{"compound": "Os2Al2Si", "space_group": "I4/mmm", "method": "r²SCAN", "total magnetic moment per atom [μB per atom]": 0.0}
{"compound": "Cs2UO4", "space_group": "Cmmm", "method": "r2SCAN+rVV10", "average volume per atom [A^3/atom]": 21}
{"compound": "MgGa4GeP6", "space_group": "C222", "method": "r²SCAN", "average volume per atom [A^3/atom]": 21}
{"compound": "AcGaAs2", "space_group": "Pnma", "method": "HSE06", "average volume per atom [A^3/atom]": 27}
{"compound": "Cu2Ga2Te3S", "space_group": "C2", "method": "r²SCAN", "electronic contribution to the dielectric constant from r2SCAN": 10.68}
{"compound": "NiPt3Zn4", "space_group": "I4/mmm", "system": "(101) surface, sites: 1", "method": "RPA, on RPBE's structures", "adsorption energy ΔE_ads of H at the random-phase approximation (RPA) level [eV]": -0.43}
{"compound": "SrZnAlF7", "space_group": "C2/c", "method": "r²SCAN", "total magnetic moment per atom [μB per atom]": 0.0}
{"compound": "AgTaO3", "space_group": "R-3c", "system": "(02-21) surface", "method": "r2SCAN+rVV10", "γ_surf [J/m^2]": 1.3}
{"compound": "La8BiGa15O36", "space_group": "Cm", "method": "r2SCANh", "calculated minimum direct energy gap [eV]": 3.91, "ρ [g/cm^3]": 6.12}
{"compound": "Tl3Mg2Nb3O14", "space_group": "R-3m", "method": "HSE06", "calculated minimum direct energy gap [eV]": 2.21, "calculated E_gap with SO coupling [eV]": 1.94}
{"compound": "AgZnAlTe3", "space_group": "Cm", "method": "r2SCAN+rVV10", "K0 [GPa]": 50}
{"compound": "KNaIn2F6", "space_group": "Pc", "method": "r2SCAN+rVV10", "calculated band-gap energy [eV]": 3.9}
{"compound": "MgSO4", "space_group": "Pnma", "method": "DD-RSH-CAM", "calculated band-gap energy [eV]": 10.8}
{"compound": "KLiTlGaF6", "space_group": "F-43m", "system": "(331) surface", "method": "r²SCAN", "γ_surf [J/m^2]": 0.4}
{"compound": "Ti3N2", "space_group": "R-3c", "method": "r²SCAN", "total magnetic moment per atom [μB per atom]": 0.0}
{"compound": "Mg7Be8InS16", "space_group": "P2", "method": "r2SCANh", "E_f [eV per atom]": -1.3}
{"compound": "MgZr3Bi2", "space_group": "P4/nmm", "method": "r2SCAN+rVV10", "average volume per atom [A^3/atom]": 24}
{"compound": "Pr2Ni17", "space_group": "P6_3/mmc", "method": "r²SCAN", "average volume per atom [A^3/atom]": 13}
{"compound": "PtGaGe", "space_group": "P3m1", "method": "r²SCAN", "ρ [g/cm^3]": 10.53, "cohesive energy per atom [eV per atom]": 4.60, "N(EF) [per eV per atom]": 0.32}
{"compound": "K3TaTe4", "space_group": "Pnma", "method": "r2SCAN+rVV10", "equilibrium crystal shape (ECS) elongation": 1.07, "equilibrium morphology flatness": 1.02, "percentage area of the main crystallographic form in the equilibrium habit [%]": 30, "⟨γ⟩_Wulff [J/m^2]": 0.25, "energy of formation for a particle 5 nanometres in size [eV per atom]": -0.867, "sphericity of the Wulff shape": 0.95}
{"compound": "Sn(SeO3)2", "space_group": "Pa-3", "method": "r2SCAN+rVV10", "K0 [GPa]": 45}
{"compound": "Hf6O11(CO3)", "space_group": "P-1", "method": "r²SCAN", "ρ [g/cm^3]": 8.96, "energy relative to competing phases [meV per atom]": 46, "cohesive energy per atom [eV per atom]": 7.48}
{"compound": "N-melilite (Y2Si3O3N4)", "method": "an estimate of Ce³⁺'s light (r2SCAN+U ΔSCF and a learned potential's force constants)", "estimated Ce³⁺ Stokes shift [eV]": 0.21, "est. emission FWHM per band (Ce³⁺ doublet, 300 K) [meV]": 201}
{"compound": "Dy4Cu6S9", "space_group": "P-3m1", "method": "r²SCAN", "E_f [eV per atom]": -1.4}